{"compound": "monoclinic Zr2Se3", "space_group": "P21/m", "method": "r2SCAN meta-GGA", "elastic constant (C11) [GPa]": 76.7, "elastic constant (C12) [GPa]": 23.9, "elastic constant (C13) [GPa]": 43.3, "elastic constant (C22) [GPa]": 114, "elastic constant (C23) [GPa]": 43.5, "elastic constant (C33) [GPa]": 111}
{"compound": "cubic spinel CdCr2O4", "method": "r2SCAN+U", "elastic constant (C11) [GPa]": 234, "elastic constant (C12) [GPa]": 161, "elastic constant (C44) [GPa]": 83.2}
{"compound": "Tm4RhIn", "space_group": "F-43m", "method": "r2SCAN meta-GGA", "elastic constant (C11) [GPa]": 119, "elastic constant (C12) [GPa]": 46.5, "elastic constant (C44) [GPa]": 36.3}
{"compound": "monoclinic BaTi8O16", "space_group": "C2/c", "method": "r2SCAN+U", "elastic constant (C46) [GPa]": 0.8}
{"compound": "tetragonal YCuIn2", "space_group": "I4/mmm", "method": "r2SCAN meta-GGA", "elastic constant (C11) [GPa]": 135, "elastic constant (C12) [GPa]": 40.9, "elastic constant (C13) [GPa]": 47.2, "elastic constant (C33) [GPa]": 106, "elastic constant (C44) [GPa]": 51.8, "elastic constant (C66) [GPa]": 39.1}
{"compound": "monoclinic RhZn13", "space_group": "C2/m", "method": "r2SCAN meta-GGA", "elastic constant (C11) [GPa]": 170, "elastic constant (C12) [GPa]": 89.2, "elastic constant (C13) [GPa]": 72.7, "elastic constant (C22) [GPa]": 135, "elastic constant (C23) [GPa]": 79.4, "elastic constant (C33) [GPa]": 165}
{"compound": "orthorhombic La2PdCu", "space_group": "Amm2", "method": "r2SCAN meta-GGA", "elastic constant (C11) [GPa]": 80.3, "elastic constant (C12) [GPa]": 45.8, "elastic constant (C13) [GPa]": 55.3, "elastic constant (C22) [GPa]": 75.8, "elastic constant (C23) [GPa]": 49.6, "elastic constant (C33) [GPa]": 67.1}
{"compound": "tetragonal Zr2Ga", "space_group": "I4/mcm", "method": "r2SCAN meta-GGA", "elastic constant (C11) [GPa]": 163, "elastic constant (C12) [GPa]": 83.1, "elastic constant (C13) [GPa]": 84.2, "elastic constant (C33) [GPa]": 183, "elastic constant (C44) [GPa]": 84.9, "elastic constant (C66) [GPa]": 50.6}